Computed values

Calculations on a magnesium substitutional on copper in cuprite Cu₂O with hybrid DFT (HSE06) (remark: this method missed its lab check on levels) yield a zero-phonon line for hole capture in charge state 0 of 1.59 eV, a Franck–Condon shift for hole capture at charge 0 of 0.06 eV, a vertical emission energy for radiative hole capture by the 0 state of 1.53 eV and an emission linewidth at 300 K for hole capture by the 0 charge state of 0.13 eV.